{"formula": "Cu1 Ir1 Ti2 Zr2", "sg": "P4/mmm", "xc": "r2SCAN-L", "DOS near EF (about ±0.2 eV) [states/eV per atom]": 0.567}
{"formula": "Ga1 Sb1", "case": "in the InSb lattice", "xc": "PET-OMat-S (machine-learned potential)", "modulus of rigidity (Hill average) [GPa]": 21.11, "VRH Young's modulus [GPa]": 43.93, "c11 [GPa]": 38.37, "c12 [GPa]": 4.73, "c44 [GPa]": 24.57, "Voigt-Reuss-Hill Poisson ratio ν_VRH": 0.041, "experiment": "unstrained Ga1 Sb1 (phase not stated): shear modulus = 34.2 GPa (isotropic average); unstrained Ga1 Sb1 (sphalerite, F-43m): Poisson's ratio = 0.3; unstrained Ga1 Sb1 (zincblende, F-43m): Young's modulus = 88 GPa (isotropic polycrystal average)"}
{"formula": "In1 Li2 Na1 Rb4 Te4", "sg": "I-42m", "xc": "optB86b-vdW", "calculated direct gap Eg,dir [eV]": 1.381}
{"formula": "Mg4ZnSeTe4", "sg": "R3m", "xc": "SevenNet-l3i5 (machine-learned potential)", "c44 [GPa]": 12.67, "Voigt-Reuss-Hill Poisson ratio ν_VRH": 0.320, "vL (polycrystal) [km s⁻¹]": 3.773, "S-wave velocity of the polycrystalline material [km s⁻¹]": 1.942, "θD from the mean sound velocity [K]": 204.1}
{"formula": "Sn2 Ta1 Ti3", "sg": "P-3m1", "xc": "HSE", "calculated electronic band gap [eV]": 0.00}
{"formula": "Au1 Br3", "sg": "P2₁/c", "case": "in the AuCl₃ lattice", "xc": "HLE17", "harmonic mean of the directional hole effective masses [m_e]": 1.368}
{"formula": "ordered In₀.₄Al₀.₆P", "sg": "R3m", "xc": "GFN1-xTB (tight binding)", "lowest zone-center optical phonon frequency (negative if imaginary) [cm-1]": 35.95}
{"formula": "Cs4Au2PAs", "sg": "Amm2", "xc": "PET-OMat-S+D3(BJ) (machine-learned potential)", "bulk modulus B [GPa]": 20}
{"formula": "Ba2Cu2AsSbF2", "sg": "P4mm", "xc": "HSE", "calculated electronic band gap [eV]": 0.00}
{"formula": "C₁₀H₅ClO₃", "sg": "P-1", "xc": "optB88-vdW", "remark": "doubtful", "harmonic mean of the directional hole effective masses [m_e]": 6.747}
{"formula": "BaZrF6", "sg": "Fm-3m", "case": "-1.5% biaxial strain in the (110) plane", "xc": "rSCAN", "calculated electronic band gap [eV]": 7.90}
{"formula": "Co4 Ir1 Ru1", "sg": "C2/m", "xc": "GGA-PBEsol", "net magnetic moment μ [Bohr magnetons per atom]": 1.28}
{"formula": "Cd1 Fe6 Si1", "sg": "R-3m", "xc": "GGA-PBEsol", "atomic volume [Å³ per atom]": 11.8}
{"formula": "ordered GeS₀.₇₅Te₀.₂₅", "sg": "Amm2", "xc": "r²SCAN", "atomic volume [Å³ per atom]": 22.7}
{"formula": "As2 Ga2 In1 N1", "sg": "Imm2", "xc": "mBEEF", "atomic volume [Å³ per atom]": 20.2}
{"formula": "Ba1 Pb2 Te4 Tl2", "sg": "C2/m", "xc": "PET-OMat-S (machine-learned potential)", "bulk modulus B [GPa]": 17}